Computed values

| Compound | Space group | Case | Method | Remark | Volume [Å3/atom] |
|---|---|---|---|---|---|
| MgCdSi$_{2}$SbAs$_{3}$ | P1 | - | r²SCAN | - | 25 |
| Pb$_{2}$SnSe$_{2}$Te | P3m1 | - | CAM-B3LYP | doubtful: it relaxed to a cell whose proportions differ from the given one's by over 8% | 33 |
| InGaAsBi | I212121 | - | MS1 | - | 30 |
| InAlSb$_{2}$ | P-4m2 | +1% (001) biaxial strain | mBEEF | - | 32 |
| NaLiO | Cmmm | - | MACE-MPA-0+D3(BJ) (machine-learned potential) | - | 12 |
| CsRbLiInH6 | P3m1 | - | mBEEF | doubtful: the cell isn't fully relaxed | 18 |
| Ag$_{2}$ZnSiSTe$_{3}$ | Cm | - | HISS | - | 27 |
| HgGa4P4Se | R3m | -0.75% biaxial strain in the (0001) plane | HSE06 | - | 22 |
| Sc$_{2}$C | R-3m | - | r²SCAN | - | 18 |
| antiperovskite Gd$_{3}$AlC | - | -2.4% (001) biaxial strain | HSEsol | - | 23 |
| B$_{4}$N$_{2}$AsP | Pm | - | r2SCAN+rVV10 | - | 9 |
| InPtPd$_{2}$ | P4/mmm | - | GGA-PBEsol | - | 16 |
| B2 PdAl | - | +1.2% (001) biaxial strain | GGA-PBEsol | doubtful: the k-mesh, or the interpolation on it, may be too coarse | 14 |
| Pt2RhCu3 | P4/mmm | - | MACE-MPA-0 (machine-learned potential) | - | 14 |
| MgZrIrAl | F-43m | - | PET-OMAD-S (machine-learned potential) | - | 16 |
| Cr$_{3}$N | P6$_{3}$22 | -4.5% (0001) biaxial strain | GAM | - | 10 |